{"compound": "CCHCHC(C)C(ads) → CCHCHCC(ads) + C(ads) on Ru(0001)", "method": "r2SCAN+rVV10//rev-vdW-DF2", "remark": "the same calculation in rev-vdW-DF2 missed its lab check", "ETS − EIS, with the adsorbed reactant as initial state [eV]": 0.95}
{"compound": "amorphous InGaZnO4 of low density (5.53 g/cm³)", "system": "O vacancy holding one H (charge 0; as H on metal; the missing O was bonded to 2 In and 1 Zn; nearest metals Zn at 1.9 Å, In at 2.2 Å, In at 2.2 Å, In at 3.2 Å and Zn at 3.2 Å)", "method": "HSE06 hybrid DFT", "remark": "not checked against measurements; a learned potential made the glass; it may ionize in a larger cell", "relative energy referenced to the average of the two adjacent charge states (if positive, not stable at any Fermi level) [eV]": 0.07}
{"compound": "NH2/H-terminated Si(100)-(2×1) (one of each per dimer, all NH2 on the same side of the dimer row)", "system": "band of the wag of NH2 bonded to Si (mixed with the Si-N stretch of NH2 bonded to Si; 2 modes per cell) at the reacting site after the step N-H* + HfCl4 → N-HfCl3* + HCl, 1.2 nm² cell", "method": "r2SCAN+rVV10", "remark": "the product may have lower forms", "intensity-weighted band centre (harmonic) [cm-1]": 481, "harmonic wavenumber after deuteration (H → D) [cm-1]": 387}
{"compound": "α-quartz SiO2", "space_group": "P3_221", "system": "boron replacing silicon adjacent to nitrogen replacing oxygen, charge +1, spin 1/2, about C1 symmetry, nucleus: O with 2 Si at 1.59 to 1.62 Å, 3.57 Å from the atom with the most spin", "method": "r2SCAN on HSE06 geometries", "¹⁷O nuclear quadrupole coupling e²Qq/h [MHz]": -5.05, "Voronoi atomic spin population ρ [electrons]": 0.019}